Simulation summary

Q: What does r²SCAN+rVV10 give for the reaction O-H* + MoO2Cl2 → O-MoO2Cl* + HCl at a full inhibitor layer of 2,2,6,6-tetramethyl-3,5-heptanedione (enol) (bound by Hthd + OH* → C11H19O2* + H2O; 1.4 per nm²), less one molecule per cell, on a-SiO2 (4.1 OH/nm²) (1.45 nm² cell) (remark: one patch of a glass that a learned potential made; the slab has a lower form)?
A: The Bader charge of the reacting O atom at the transition state is -1.42 e, the Bader charge of the reacting H atom at the transition state is 0.52 e, the Bader charge of the reacting Mo atom at the transition state is 2.62 e and the Bader charge of the reacting Cl atom at the transition state is -0.56 e.

Q: What does r²SCAN+rVV10 give for the reaction [C5H7O2]* + Ru(tmm)(CO)3 → [C5H7O2]Ru(tmm)(CO)2* + CO (Ru(tmm)(CO)3 = tricarbonyl(trimethylenemethane)ruthenium) at a full inhibitor layer of acetylacetone (enol) (bound by Hacac + OH* → C5H7O2* + H2O; 3.1 per nm²) on amorphous Ta2O5 with 4.7 OH per nm² (1.27 nm² cell) (remark: an unconfirmed saddle; one patch of a glass that a learned potential made; the slab has a lower form)?
A: The Bader charge of the reacting O atom at the transition state is -1.19 e, the Bader charge of the reacting Ru atom at the transition state is 0.91 e and the Bader charge of the reacting C atom at the transition state is 1.10 e.

Task: estimate the r²SCAN+rVV10 result for the ligand transfer O* + COCl2 → O-COCl* + Cl*, which hands Cl to a top Al atom (originally bonded to 3 O) on clean α-Al2O3(0001) (1.37 nm² cell).
Answer: Bader charge of the reacting O atom at the transition state -1.54 e, Bader charge of the reacting Al atom at the transition state 2.56 e, Bader charge of the reacting C atom at the transition state 1.48 e and Bader charge of the reacting Cl atom at the transition state -0.61 e

Q: What does r²SCAN+rVV10 give for the reaction [CH3O3S]* + Ru(tmm)(CO)3 → [CH3O3S]Ru(tmm)(CO)2* + CO (Ru(tmm)(CO)3 = tricarbonyl(trimethylenemethane)ruthenium) at a full inhibitor layer of methanesulfonic acid (bound by MeSO3H + NH2* → CH3SO3* + NH3; 3.4 per nm²) on NH2/NH-terminated amorphous Si3N4 (4.3 NH2/nm², 4.3 NH/nm²) (1.16 nm² cell) (remark: an unconfirmed saddle; one patch of a glass that a learned potential made; the slab has a lower form)?
A: The Bader charge of the reacting O atom at the transition state is -1.40 e, the Bader charge of the reacting Ru atom at the transition state is 0.89 e and the Bader charge of the reacting C atom at the transition state is 1.16 e.

Q: What does r²SCAN+rVV10 give for the reaction C6H11* + H2 → C6H12 + H* at a full inhibitor layer of 3-hexyne (bound by hexyne + H* → C6H11*; 2.5 per nm²) on amorphous HfO2 with 6.7 OH per nm² (1.19 nm² cell) (remark: one patch of a glass that a learned potential made)?
A: The Bader charge of the reacting O atom at the transition state is -1.23 e and the Bader charge of the reacting C atom at the transition state is 0.39 e.

Q: What does r²SCAN+rVV10 give for the reaction O-H* + Hf(NMe2)4 → O-Hf(NMe2)3* + HNMe2 (Hf(NMe2)4 = tetrakis(dimethylamido)hafnium) at a full inhibitor layer of butanethiol (bound by BuSH + OH* → C4H9S* + H2O; 3.0 per nm²) on hydroxylated monoclinic ZrO2(-111) with 4.5 bridging OH nm⁻² (1.33 nm² cell)?
A: The Bader charge of the reacting O atom at the transition state is -1.31 e, the Bader charge of the reacting H atom at the transition state is 0.57 e, the Bader charge of the reacting Hf atom at the transition state is 2.48 e and the Bader charge of the reacting N atom at the transition state is -1.25 e.

Task: estimate the r²SCAN+rVV10 result for the reaction O-H* + Ru(tmm)(CO)3 → O-Ru(CO)3(tmm·H)* (Ru(tmm)(CO)3 = tricarbonyl(trimethylenemethane)ruthenium) at a full inhibitor layer of acetic acid (bound by AcOH + OH* → C2H3O2* + H2O; 4.1 per nm²), less one molecule per cell, on amorphous TiO2 with 4.1 OH per nm² (1.46 nm² cell) (remark: one patch of a glass that a learned potential made).
Answer: Bader charge of the reacting O atom at the transition state -1.17 e, Bader charge of the reacting H atom at the transition state 0.58 e, Bader charge of the reacting Ru atom at the transition state 0.95 e and Bader charge of the reacting C atom at the transition state -0.16 e